HfZrO₄ (HZO) in P2₁ by GGA-PBEsol => theoretical band gap 3.72 eV
TaMo3As4 in P-6m2, -1% uniaxial strain along [0001] by MS2 => theoretical band gap 0.00 eV
Ge₂NCl, freestanding sheet, biaxially strained in plane by +2% by HSE06@PBE => theoretical band gap 1.28 eV
MoGa₄ in Immm by revPBE => theoretical band gap 0.00 eV
WSnS₄ in P6̄m2 by optB88-vdW => theoretical band gap 0.00 eV
GeSi₅N₈ in I4̄ by PBE0@PBE => theoretical band gap 5.88 eV
SnSiO₄ in P2₁, uniaxially strained by +3.6% along [100], zero transverse strain by HSE06@PBE => theoretical band gap 4.22 eV
Ru₃PtRh₂ in P3m1, -3% (0001) biaxial strain by SCAN => theoretical band gap 0.00 eV
Ge₃Si in P4̄m2, -2% (100) biaxial strain by rVV10 => theoretical band gap 0.00 eV
Zr3Sn in Fm-3m, +1.5% uniaxial strain along [111] by PBE+SOC => theoretical band gap 0.00 eV; vs experiment: unstrained Zr3Sn (A15, Pm-3n): band gap 0 eV (a metal, no gap)
NaBaTiBiO₆ in F4̄3m by GGA-PBE => theoretical band gap 0.59 eV
Pb₂HgSe₃ in P3̄m1 by PBE0@PBE => theoretical band gap 1.06 eV
Zn₃NCl₃ in Pm3̄m by GGA-PBE => theoretical band gap 0.00 eV
BiInBr₆, freestanding sheet, biaxially strained in plane by +4.8% by HSE => theoretical band gap 4.01 eV
InAlSb₂ in P3m1 by GW (G0W0@PBE) => theoretical band gap 1.06 eV
Cs₂CdPbBr₆ in Fm3̄m by GGA-PBEsol => theoretical band gap 1.66 eV
CaMgGe in F4̄3m, -3% (111) biaxial strain by PBE+D3 => theoretical band gap 0.75 eV
HfGe₄SiN₈ in R3m, +0.8% (101̄0) biaxial strain by HSE06@PBE => theoretical band gap 3.01 eV
NaCl-type tin monophosphide by PW91 => theoretical band gap 0.00 eV
Sc₂InN₃ in Immm, shear strain of +6.75% between the [100] and [010] directions by GGA-PBEsol => theoretical band gap 0.87 eV
CdI2-type hafnium diselenide, 1 GPa by GW (G0W0@PBE) => theoretical band gap 1.05 eV; vs experiment: HfSe2 (P-3m1): band gap 1.13 eV (n-type)
Pt2GeSi in Pmn21, -1.5% uniaxial strain along [010] by GGA-PBEsol => theoretical band gap 0.00 eV
Li₂NiCuO₄ in P2/m by r²SCAN => theoretical band gap 0.00 eV
GaAl₂BN₄ in I4̄2m by PBE+D3(BJ) => theoretical band gap 3.10 eV